Calculated properties

We ran ωB97M-V//ωB97X-D3(BJ) on gaseous SnMe3(NMe2) (name: (dimethylamido)trimethyltin) and found that its contribution of nitrogen 2p atomic orbitals to the molecular orbital that loses an electron on vertical ionization is 70 %, its contribution of hydrogen 1s atomic orbitals to the molecular orbital that loses an electron on vertical ionization is 17 %, its contribution of carbon 2p atomic orbitals to the molecular orbital that loses an electron on vertical ionization is 8 % and its root-mean-square (RMS) radius of the orbital from which the electron is removed in vertical ionization is 1.6 Å. We ran r²SCAN+rVV10//rev-vdW-DF2 on CH₃C(C)CH₃/Ru(101̄1) (remark: the same calculation in rev-vdW-DF2 missed its lab check) and found that its formation energy with CH₄(g) and H₂(g) as reference states is 2.32 eV. We ran HSE on wurtzite-type Ga₀.₇₅Sc₀.₂₅N with indium substituted on 2.08% of the cation sites (fully relaxed Ga₃₅Sc₁₂InN₄₈ supercell, one special quasi-random structure) (remark: not checked against measurements) and found that its thickness-extensional coupling factor squared, k_t² is 6.7 %. We ran RPBE on rescaled r²SCAN geometries on a freestanding [001]-oriented nanowire, 0.44 nm in diameter, of PtSi (platinum monosilicide) in Pnma (6 atoms/cell, cell formula Pt₃Si₃) (remark: not checked against measurements; partly reconstructed from the ideal cut) and found that its energy ΔE above the bulk crystalline phase (T = 0 K) is 1.074 eV atom⁻¹ and its excess energy per unit nominal surface area at 0 K is 1.23 J/m^2. We ran transition-state theory on rev-vdW-DF2//r²SCAN+rVV10 on the reaction RuCp2 → C10H9Ru* + H* (by C-H scission, with the H going to the surface's N; RuCp2 = bis(cyclopentadienyl)ruthenium) at a full inhibitor layer of butanal (bound by butanal → C4H7O* + ½ H2; 5.6 per nm²), less one molecule per cell, on clean (100) surface of TiN (10 Pa gas pressure, 1.78 nm² cell) (remark: not checked against measurements; a spectator ligand has slipped on or left its metal; an unconfirmed saddle; with estimated vibrations) and found that its log10 of the rate constant from the adsorbed state in s⁻¹ at 250 °C is -18.3. When PH₂/Rh(211) is calculated with rev-vdW-DF2 (remark: this method missed its lab check; some starts fell apart, so it may be short-lived), the formation energy with PH₃(g) and H₂(g) as reference states is -2.11 eV. When a C atom (bonded to 3 H and C; 2.3 Å above the adsorbate-free surface's top heavy atom) of intact adsorbed AlEt3 on bare, unpassivated (1̄11) surface of the monoclinic polymorph of HfO₂ (adsorbed at a surface density of 0.76 × 10¹⁴ per cm²) is calculated with r²SCAN ΔSCF on r²SCAN+rVV10 geometries (remark: not checked against measurements), the shift in carbon 1s binding energy from that of carbon bonded to 3 H and one C in the gas-phase AlEt3 monomer is -1.03 eV, the initial-state part of the C 1s shift (relative to C bonded to 3 H and C in gaseous AlEt3) is 0.08 eV and the final-state (screening) part of the C 1s shift (relative to C bonded to 3 H and C in gaseous AlEt3) is -1.11 eV. We ran r²SCAN+rVV10 on rescaled rev-vdW-DF2 geometries on one nickel atom replacing titanium at a lattice site 1.3 Å below the terminating aluminum layer of the gamma-phase TiAl (110) surface (indexing convention: 4 atoms per unit cell) (remark: the same calculation in rev-vdW-DF2 missed its lab check on pure metals; the slab may have a lower magnetic state) and found that its substitution energy relative to bulk Ti and ferromagnetic bulk Ni is 0.34 eV and its solute segregation energy (zero at the corresponding site 4.2 Å deep, negative where this site is more stable) is -0.07 eV. When CaHg3 in P63/mmc (r2SCAN structure) is calculated with HSE, the ρ₀λ product along a (constant mean free path approximation) is 13.4 ×10⁻¹⁶ Ω m², the resistivity–mean free path product for transport along c, constant-λ approximation is 11.6 ×10⁻¹⁶ Ω m² and the ρ×λ figure of merit (constant mean free path, from the isotropic average of the conductivity tensor) is 12.8 ×10⁻¹⁶ Ω m². When amorphous SiOCN with 11% H and one added Li atom (charge 0 e, most stable site in each amorphous cell, cell-averaged) is calculated with r²SCAN (remark: not checked against measurements; the glass is a bond-switching model; charge or spin leaves the guest in some cells), the solution energy with respect to elemental bulk Li is -0.07 eV and the dissolution energy with respect to a free Li atom is -1.65 eV. When perovskite BaTiO3 with 2 interstitial H and 1 Ba vacancy in 8 formula units (lowest arrangement found, stress-free, space group P1, pseudocubic axes a ≤ b ≤ c, single domain at 0 K and fixed strain) is calculated with GGA-PBEsol (remark: the same calculation in r2SCAN+rVV10 missed its lab check; the cell is polar, so this may be a frozen ferroelectric's response), the smallest principal component of the static permittivity tensor is 26.9, the principal static dielectric constant ε_2 (ε_1 ≤ ε_2 ≤ ε_3) is 35.7 and the static dielectric constant κ along the highest-permittivity principal axis is 106. When the complex formation step NH₂OH + [Fe(NH₂OH)(H₂O)₅]³⁺ ⇌ [Fe(NH₂OH)₂(H₂O)₄]³⁺ + H₂O in aqueous medium (ligand, in any protonation state: hydroxylamine) is calculated with ωB97M-V/SMD//B3LYP-D4 with 12 explicit outer waters (remark: this method missed its lab check; the method's mean absolute error on like measurements is 1.8 log units), the binding constant expressed as log10 K at 25 °C is 2.0 and the standard reaction free energy ΔG° at 25 °C is -11.7 kJ/mol. We ran r²SCAN + Boltzmann transport with a constant mean free path on CaMgPd in Pnma (r2SCAN cell and atomic positions, with c > a > b) (remark: not checked against measurements) and found that its transverse orbital magnetoresistance ratio averaged over three axes for field times mean free path of 100 T nm is 3.3 %, its transverse orbital magnetoresistance ratio averaged over three axes for field times mean free path of 1000 T nm is 60 %, its three-axis-averaged longitudinal orbital magnetoresistance at Bλ = 100 T·nm is 1.7 % and its three-axis-averaged longitudinal orbital magnetoresistance at Bλ = 1000 T·nm is 24 %. When the reaction Si-O + H2O → Si-OH + H-O of one molecule with one Si-O bond in Al₂SiO₅ in non-crystalline form (at one 1.66 Å bond picked as typical, with the attacked Si bonded to 4 O, and the leaving O to 1 Si and 2 Al at angles of 106° and 116° to the bond, with the molecule beside it, before it reacts) is calculated with r²SCAN+rVV10 (remark: a learned potential made the glass; other bonds change too), the Bader atomic charge Q of the attacked silicon centre is 3.23 e, the Bader charge on the leaving O atom is -1.67 e, the Bader charge on the O atom of the molecule is -1.40 e and the Bader effective charge of the H atom that undergoes transfer is 0.67 e. We ran HSE06 ΔSCF on r²SCAN+rVV10 geometries on a C atom (bonded to 3 H and Al; C-Al 2.00 Å; one of 2 alike) of intact adsorbed AlMe3 on am-InGaZnO₄ with a surface OH concentration of 6.9 per nm² (adsorbed at a surface density of 0.86 × 10¹⁴ per cm²) (remark: its lab check passed, but had no case like this; one small patch, and a learned potential made the glass; the surface is metastable, as it has a lower form; at best metastable, as a reacted form is lower) and found that its C 1s binding energy (referenced to the vacuum level of the adsorbate-free surface, calibrated to one measured line) is 287.92 eV. When the electron-attachment-induced fragmentation of vapor-phase GeO(OH)₂ into Ge(OH)₂⁻ and neutral O is calculated with CCSD(T)//ωB97X-D3(BJ) (remark: not checked against measurements), the thermochemical onset at 0 K is 3.53 eV. When an ordered monolayer of the thiol C10H5F17S (R-SH → RS* + ½ H2, R = 1H,1H,2H,2H-perfluorodecyl) on bare Cu(100) (2.25 molecules per nm², 1 per cell) is calculated with optB88-vdW on rev-vdW-DF2 geometries (remark: not checked against measurements; noisy by about 0.05 eV), the WF of the uncoated surface is 4.85 eV. When the gas-phase reaction Ag(hfac)(CNMe) → Ag(hfac) + CNMe (CNMe: methyl isocyanide, hfac: hexafluoroacetylacetonato) is calculated with CCSD(T)//PBE0-D3(BJ) (remark: not checked against measurements), the bond dissociation enthalpy, ΔH_298 is 145.9 kJ/mol. We ran RPBE//rev-vdW-DF2 on SiH₃ adsorbed on the Ni/Si-terminated (111) surface of NiSi at an acetylacetonate precoverage of 1.9 nm⁻² (1.54 nm² cell, acac: acetylacetonate) (remark: the same calculation in rev-vdW-DF2 missed its lab check on clean surfaces; the clean surface's cell may differ in width) and found that its adsorption energy difference from the bare surface (positive if weaker) is 0.27 eV. We ran GGA-PBEsol on a (001)-oriented rock-salt SrO/BaO superlattice (alternating 2 and 2 cation layers, zero stress, space group P4/nmm, pseudocubic axes with a ≤ b) (remark: the same calculation in PBEsol on the r2SCAN+rVV10 structure missed its lab check) and found that its clamped-ion permittivity ε_∞,a is 4.13, its high-frequency dielectric constant along b is 4.13 and its cc component of the high-frequency dielectric tensor ε_∞ is 4.07. When the isolated neutral Ar–Hf diatomic system (ΔE = E_pair − ΣE_atom, lowest electronic state identified) is calculated with scalar-relativistic LDA (remark: not checked against measurements), the V(r = 0.7 Å) is 558.5 eV, the V(r = 0.8 Å) is 341.6 eV and the V(r = 0.9 Å) is 212.6 eV. When an O atom (bonded to 2 In and 1 Ga; to 3 In and 1 Ga without the defect; 2.61 Å from the defect) at interstitial H (charge -1; as H on metal; nearest metals Zn at 1.7 Å, In at 2.1 Å, Ga at 2.2 Å, In at 3.2 Å and In at 3.7 Å) in amorphous 4:1:1 indium-gallium-zinc oxide is calculated with r²SCAN (remark: such values missed their lab check; a learned potential made the glass; usually not the lowest form at this charge; includes a lasting rearrangement of the glass; the sign means little, as η is near 1), the ¹⁷O quadrupolar coupling constant C_Q is 4.59 MHz and the asymmetry η_Q of the quadrupole coupling tensor is 0.99. We ran PBEsol on rescaled r²SCAN geometries on MoSi₂ (moly disilicide) in I4/mmm (remark: not checked against measurements) and found that its area-normalised bulk conductance in the ballistic limit ([11̄1̄] direction, 300 K) is 0.156 ×10¹⁵ S/m². When the reaction O-[C3H9Si]* + HfCp2Cl2 → O-Hf(C5H5)2Cl* + [C3H9Si]Cl (HfCp2Cl2 = dichlorobis(cyclopentadienyl)hafnium) at a full inhibitor layer of (dimethylamino)trimethylsilane (bound by SiMe3(NMe2) + H* → SiC3H9* + C2H7N; 2.8 per nm²) on amorphous SiO₂ film surface with an areal OH density of 4.1/nm² (1.45 nm² surface unit cell) is calculated with r²SCAN+rVV10 (remark: one patch of a glass that a learned potential made; the slab has a lower form), the transition-state Si–Cl distance (reacting atoms) is 2.54 Å, the transition-state Hf–O distance (reacting atoms) is 2.29 Å, the transition-state Si–O distance (reacting atoms) is 2.28 Å and the transition-state Hf–Cl distance (reacting atoms) is 2.61 Å. When an In atom (bonded to 5 O; to 6 O without the defect; 2.20 Å from the defect) at an O vacancy (charge +2; the missing O was bonded to 3 In; nearest metals In at 2.1 Å, In at 2.2 Å, In at 2.6 Å, In at 2.7 Å and Zn at 3.6 Å) in amorphous 3:1:2 indium-gallium-zinc oxide is calculated with r²SCAN (remark: not checked against measurements; a learned potential made the glass; without the cell's charged background, about 0.2 eV higher per unit of positive charge; with the core hole its sign may differ), the In 1s BE shift (initial state only) vs. mean In BE of the defect-free film is 0.55 eV and the In 1s BE shift (initial state only, same atom, defective minus pristine) is 0.30 eV. We ran PBE0-D3(BJ) on the gas-phase reaction LaCl2Br → LaCl2 + Br (remark: not checked against measurements) and found that its bond dissociation enthalpy, ΔH_298 is 449.9 kJ/mol and its reaction entropy at 298 K and 1 bar is 121 J/(mol K). When the reaction [CH3][N]1[SiH]2[N]([CH3])[C]12[CH3]* → cyclo[C(CH3)N(CH3)SiHN(CH3)]* on Ir(111) is calculated with rev-vdW-DF2 (remark: it probably has a faster way to split; further bonds break past the saddle), the Si-C separation at the saddle point for the dissociating bond is 2.57 Å, the rigid-slab imaginary frequency at the first-order saddle point, given as a positive number is 124 cm-1, the transition-state net Bader charge of the adsorbate is 0.69 e and the ZPE(TS) − ZPE(reactant state) is 0.02 eV. We ran r²SCAN+rVV10 on Al/F co-substituted polar orthorhombic ZrO₂, Al at 12.5% of the cation sublattice and F at 6.25% of the anion sublattice (fully relaxed Zr₂₈Al₄O₆₀F₄ supercell, one special quasi-random structure) (remark: the polar phase is strongly distorted; a more distorted form of the stress-free polar phase is lower) and found that its volume/cation is 33.76 Å^3 and its mean polar shift of the anions from ideal fluorite positions is 0.153 Å. When the etch step CH3F(g) → CH3 (on 1 O) + F (on 1 Mg) (CH3F breaking its C-F bond) on adsorbate-free MgO(100) (1.41 nm² supercell) is calculated with r²SCAN+rVV10, the scissile F–C bond length in the transition structure is 2.00 Å and the lower-bound value of the transition structure's imaginary frequency is 537 cm-1. We ran r²SCAN on defect complex of an oxygen vacancy and an added hydrogen atom near the a-Al₂O₃/a-InGaZn₄O₇ heterointerface (depth in a-InGaZn₄O₇ = 1.0 Å, relative to interface 1) (remark: one site in one model; shallow levels aren't counted; the passivant doesn't stay bonded at the defect; includes a wider rearrangement of the stack; its depth differs with its charge) and found that its Fermi-level-independent charge state in the band gap of amorphous InGaZn₄O₇ is 3 e. When the gas-phase dissociative electron attachment e⁻ + Si(CH2SiMe3)Cl3 → Si(CH2SiMe3)Cl2⁻ + Cl is calculated with B2GP-PLYP-D3(BJ)//ωB97X-D3(BJ) (remark: not checked against measurements), the thermochemical onset at 0 K is 2.56 eV. We ran HSE06 on r²SCAN+rVV10 geometries on ferroelectric Pca21-phase HfO₂ with uncompensated V_O (1.56% of O sites) ((001) film at +2% biaxial strain, Hf32O63 cell, uniform polarization reversal with the polar and spacer layers swapping roles) and found that its calculated electronic band gap (at the transition state) is 2.57 eV.